{"formula": "Nb4Ga3", "sg": "P6/mmm, No. 191", "case": "uniaxial [1-100] strain of +1%", "xc": "DFT (r2SCAN)", "mean transverse strain ε_trans [%]": -0.297}
{"formula": "Ni3Sn", "sg": "P6_3/mmc, No. 194", "case": "uniaxial [0001] strain of -2%", "xc": "DFT (r2SCAN)", "mean transverse strain ε_trans [%]": 0.612}
{"formula": "Cs2FeBrF6", "sg": "I4/mmm", "case": "-1.2% uniaxial strain along [110]", "xc": "DFT (r2SCAN)", "mean transverse strain ε_trans [%]": 0.195}
{"formula": "Sn3Si2", "sg": "R3m, No. 160", "case": "uniaxial [11-20] strain of +0.8%", "xc": "DFT (r2SCAN)", "mean transverse strain ε_trans [%]": -0.227}
{"formula": "LaGa6Al", "sg": "P4/mmm, No. 123", "case": "uniaxial [110] strain of +1%", "xc": "DFT (r2SCAN)", "mean transverse strain ε_trans [%]": -0.599}
{"formula": "Ti12Cu3Ni", "sg": "I4/mmm, No. 139", "case": "uniaxial [110] strain of +2%", "xc": "DFT (r2SCAN)", "mean transverse strain ε_trans [%]": -0.709}
{"formula": "CdHg3S2Te2", "sg": "R3m, No. 160", "case": "uniaxial [1-100] strain of +1%", "xc": "DFT (r2SCAN)", "mean transverse strain ε_trans [%]": -0.371}
{"formula": "VWMoMn", "sg": "P42/mmc", "case": "-0.5% uniaxial strain along [001]", "xc": "DFT (r2SCAN)", "mean transverse strain ε_trans [%]": 0.118}
{"formula": "In5AlP2As4", "sg": "P4mm, No. 99", "case": "uniaxial [110] strain of +2%", "xc": "DFT (PBEsol)", "mean transverse strain ε_trans [%]": -0.374}
{"formula": "PoBiBr", "sg": "P3m1, No. 156", "case": "uniaxial [11-20] strain of +1%", "xc": "HSE06+D3", "mean transverse strain ε_trans [%]": -0.223}
{"formula": "Pt2Al3", "sg": "P-3m1, No. 164", "case": "uniaxial [0001] strain of +2.4%", "xc": "DFT (r2SCAN)", "mean transverse strain ε_trans [%]": -0.618}
{"formula": "Nb3W4Mo", "sg": "P4/mmm", "case": "-1% uniaxial strain along [110]", "xc": "DFT (r2SCAN)", "mean transverse strain ε_trans [%]": 0.351}
{"formula": "ZrTaS2Te2", "sg": "P3m1, No. 156", "case": "uniaxial [1-100] strain of -1.2%", "xc": "r²SCAN+D3(BJ)", "mean transverse strain ε_trans [%]": 0.267}
{"formula": "HfSn4Se10", "sg": "P-3m1, No. 164", "case": "uniaxial [1-100] strain of -3%", "xc": "HSE06+D3", "mean transverse strain ε_trans [%]": 0.762}
{"formula": "TiSn3S7Se", "sg": "R3m, No. 160", "case": "uniaxial [0001] strain of -2%", "xc": "hybrid DFT (HSE06)", "mean transverse strain ε_trans [%]": 0.446}
{"formula": "CdZnGe2As4", "sg": "I-4, No. 82", "case": "uniaxial [001] strain of +1.6%", "xc": "hybrid DFT (HSE06)", "mean transverse strain ε_trans [%]": -0.515}
{"formula": "CuTa2O6", "sg": "P42/mnm", "case": "-4.5% uniaxial strain along [110]", "xc": "DFT (r2SCAN)", "mean transverse strain ε_trans [%]": 1.335}
{"formula": "Mo2W2S7Te", "sg": "P3m1, No. 156", "case": "uniaxial [11-20] strain of +1.6%", "xc": "HSE06+D3", "mean transverse strain ε_trans [%]": -0.261}
{"formula": "TiNb2Mn3", "sg": "P4/mmm, No. 123", "case": "uniaxial [001] strain of +3.6%", "xc": "DFT (r2SCAN)", "mean transverse strain ε_trans [%]": -0.687}
{"formula": "C4H5NO4Se", "sg": "P-1", "case": "+0.8% uniaxial strain along [010]", "xc": "rVV10", "remark": "doubtful: a label or description may not fit the structure that was computed", "mean transverse strain ε_trans [%]": -0.256}
{"formula": "EuAgTeF", "sg": "P4/nmm, No. 129", "case": "uniaxial [110] strain of -1.5%", "xc": "DFT (PBEsol)", "mean transverse strain ε_trans [%]": 0.569}
{"formula": "Cu3AuSn6", "sg": "R-3m, No. 166", "case": "uniaxial [0001] strain of -2%", "xc": "DFT (r2SCAN)", "mean transverse strain ε_trans [%]": 0.732}
{"formula": "NpCuPO", "sg": "P4/nmm", "case": "+0.8% uniaxial strain along [001]", "xc": "DFT (PBEsol)", "mean transverse strain ε_trans [%]": -0.241}
{"formula": "CsGeO6Cl", "sg": "P312, No. 149", "case": "uniaxial [11-20] strain of -1.6%", "xc": "hybrid DFT (HSE06)", "mean transverse strain ε_trans [%]": 0.422}